Computed values

[DFT-PBEsol] rutile TiO2 with 1 La for Ti and 1 P for Ti in 16 formula units, lowest arrangement found, stress-free, space group P1, the ideal rutile cell's axes a ≤ b, single domain at 0 K and fixed strain (remark: the same calculation in r2SCAN+rVV10 missed its lab check; the rutile cell is partly reconstructed; the rutile cell can't hold a distortion that may lower it; the cell is polar, so this may be a frozen ferroelectric's response; undoped rutile TiO2 comes out much too soft): smallest eigenvalue of the static dielectric tensor = 33.6, second-largest eigenvalue of the total (electronic + ionic) dielectric tensor = 95.8, largest principal component of the total (electronic + ionic) static dielectric tensor = 106
[DFT (LDA)] perovskite BaTiO3 with 1 Al for Ti and 1 Nb for Ti in 8 formula units, lowest arrangement found, stress-free, space group Cm, pseudocubic axes a ≤ b ≤ c, single domain at 0 K and fixed strain (remark: the same calculation in r2SCAN+rVV10 missed its lab check; the cell is polar, so this may be a frozen ferroelectric's response): smallest eigenvalue of the static dielectric tensor = 71.5, second-largest eigenvalue of the total (electronic + ionic) dielectric tensor = 104, largest principal component of the total (electronic + ionic) static dielectric tensor = 109